Compound & Symmetry & Functional & Formation energy [eV/atom] \\
\hline
GaTiO & P4/nmm & HSE06 & -1.20 \\